{"compound": "Sc5Mg3", "space_group": "Cmmm", "method": "r2SCAN meta-GGA", "net spin moment [Bohr magnetons per atom]": 0.00}
{"compound": "rubidium osmium fluoride (Rb₂OsF₈)", "space_group": "Imm2", "method": "r2SCAN meta-GGA", "net spin moment [Bohr magnetons per atom]": 0.00}
{"compound": "intermetallic TiFe₆Sn₆", "space_group": "P6/mmm", "method": "r2SCAN meta-GGA", "net spin moment [Bohr magnetons per atom]": 0.00}
{"compound": "Li4NiSi2O7", "space_group": "P1", "method": "r2SCAN+U", "net spin moment [Bohr magnetons per atom]": 0.00}
{"compound": "Sr5InSe6", "space_group": "C2/m", "method": "r2SCAN+rVV10", "net spin moment [Bohr magnetons per atom]": 0.00}
{"compound": "Np(IO₃)₄", "space_group": "P4₂/n", "method": "r2SCAN+rVV10", "net spin moment [Bohr magnetons per atom]": 0.18}
{"compound": "Tl2PuSnTe4", "space_group": "P2/m", "method": "r2SCAN+rVV10", "net spin moment [Bohr magnetons per atom]": 0.00}
{"compound": "strontium copper iron oxide (Sr₄CuFe₃O₁₂)", "space_group": "Im3̄m", "method": "r2SCAN+U", "net spin moment [Bohr magnetons per atom]": 0.50}
{"compound": "gadolinium iridium iodide (GdIrI₆)", "space_group": "C2", "method": "r2SCAN+rVV10", "net spin moment [Bohr magnetons per atom]": 0.88}
{"compound": "La5Zn3", "space_group": "I4/mcm", "method": "r2SCAN meta-GGA", "net spin moment [Bohr magnetons per atom]": 0.02}
{"compound": "cesium uranium titanium telluride (CsUTiTe₅)", "space_group": "Pmma", "method": "r2SCAN+rVV10", "net spin moment [Bohr magnetons per atom]": 0.00}
{"compound": "MnTa₆C₃S₆", "space_group": "C2/m", "method": "r2SCAN meta-GGA", "net spin moment [Bohr magnetons per atom]": 0.00}
{"compound": "intermetallic VNi₅Zn₄", "space_group": "P4/mmm", "method": "r2SCAN meta-GGA", "net spin moment [Bohr magnetons per atom]": 0.00}
{"compound": "BaLa2VO5", "space_group": "Immm", "method": "r2SCAN+U", "net spin moment [Bohr magnetons per atom]": 0.00}
{"compound": "intermetallic TiNi", "space_group": "I4/mmm", "method": "r2SCAN meta-GGA", "net spin moment [Bohr magnetons per atom]": 0.00}
{"compound": "intermetallic Mn₂NiRh₅", "space_group": "Pbam", "method": "r2SCAN meta-GGA", "net spin moment [Bohr magnetons per atom]": 0.00}
{"compound": "Tl2MnPaS4", "space_group": "P2/m", "method": "r2SCAN meta-GGA", "net spin moment [Bohr magnetons per atom]": 0.00}
{"compound": "strontium niobium nickel arsenide (SrNbNiAs₂)", "space_group": "I4̄m2", "method": "r2SCAN meta-GGA", "net spin moment [Bohr magnetons per atom]": 0.10}
{"compound": "zirconium titanium cobalt antimonide (ZrTiCo₂Sb₂)", "space_group": "Pm", "method": "r2SCAN meta-GGA", "net spin moment [Bohr magnetons per atom]": 0.00}
{"compound": "cesium iron plutonium sulfide (CsFePuS₃)", "space_group": "P2₁/m", "method": "r2SCAN+rVV10", "net spin moment [Bohr magnetons per atom]": 0.17}
{"compound": "tantalum vanadium platinum nitride (TaV₂PtN)", "space_group": "P4/mmm", "method": "r2SCAN meta-GGA", "net spin moment [Bohr magnetons per atom]": 0.00}
{"compound": "intermetallic Ba₄ZnGa₃", "space_group": "Pmm2", "method": "r2SCAN meta-GGA", "net spin moment [Bohr magnetons per atom]": 0.11}
{"compound": "sodium cadmium neptunium selenide (Na₃Cd₂NpSe₆)", "space_group": "C2/m", "method": "r2SCAN+rVV10", "net spin moment [Bohr magnetons per atom]": 0.00}
{"compound": "potassium thallium ruthenium chloride (KTlRuCl₆)", "space_group": "C2", "method": "r2SCAN+rVV10", "net spin moment [Bohr magnetons per atom]": 0.00}
{"compound": "manganese titanium oxide (Mn₃TiO₈)", "space_group": "P6₃mc", "method": "r2SCAN+U", "net spin moment [Bohr magnetons per atom]": 0.75}
{"compound": "Mn3O2F4", "space_group": "P21/c", "method": "r2SCAN+U", "net spin moment [Bohr magnetons per atom]": 1.44}
{"compound": "thallium iridium fluoride (TlIr₂F₁₁)", "space_group": "Ibam", "method": "r2SCAN meta-GGA", "net spin moment [Bohr magnetons per atom]": 0.29}
{"compound": "Zr2TaFe5B2", "space_group": "P4/mbm", "method": "r2SCAN meta-GGA", "net spin moment [Bohr magnetons per atom]": 0.00}
{"compound": "τ-Co₂₀Al₃B₆", "measured": "saturation moment per atom 0.462 μB (tau (Cr23C6 type), per Co atom, extrapolated to 0 K and infinite field)", "method": "r2SCAN meta-GGA", "net spin moment [Bohr magnetons per atom]": 0.80}
{"compound": "manganese nickel arsenide (Mn₂Ni₅As₃)", "space_group": "Cmc2₁", "method": "r2SCAN meta-GGA", "net spin moment [Bohr magnetons per atom]": 0.73}
{"compound": "intermetallic CoIr₂", "space_group": "Immm", "method": "r2SCAN meta-GGA", "net spin moment [Bohr magnetons per atom]": 0.54}
{"compound": "Ti₂MnNiPd₂Al₂", "space_group": "P4̄m2", "method": "r2SCAN meta-GGA", "net spin moment [Bohr magnetons per atom]": 0.00}